DFT results

MoInO₃ (R3c) (temperature: 300) was studied in Boltzmann equation in r2SCAN+U (remark: without scattering by spins), where its average lattice thermal conductivity at 300 K (r2SCAN+U) equals 19.3 W/mK, its smallest principal value of the lattice thermal conductivity tensor at 300 K from the Boltzmann transport equation with r²SCAN+U equals 19.21 W/mK and its ratio of κph along the most conductive direction to that along the least conductive (300 K, Boltzmann equation, r²SCAN+U) equals 1.00.
GaBeNS (R3m) (carriers: holes) was studied in hybrid DFT (HSE06) (remark: or more), where its largest eigenvalue of the HSE06 hole effective mass tensor equals 50 m₀.
Within DFT (r2SCAN), CaPt3O6 (Cmmm) (temperature: 300) is found to have a r2SCAN Boltzmann-transport lattice thermal conductivity κl along the best-conducting direction at 300 K of 50.41 W/mK, a lattice contribution to the thermal conductivity at 300 K (directional average, single isotope per element, r2SCAN + BTE) of 43.31 W/mK, a four-phonon contribution to the total scattering rate of heat-carrying phonons at 300 K (BTE, r2SCAN) of 4.5 %, a phonon MFP at 50% of cumulative κL at 300 K from the Boltzmann transport equation with r2SCAN of 165.3 nm, a κL along a at 300 K (BTE, r2SCAN) of 42.27 W/mK and a b-axis lattice thermal conductivity at 300 K from the Boltzmann transport equation with r2SCAN of 35.48 W/mK.
Within DFT (r2SCAN), 3R-CuLaO₂ is found to have a crystallographic density Dx of 5.38 g/cm3, an energy relative to competing phases of 19 meV/atom and an energy of cohesion of 5.87 eV/atom.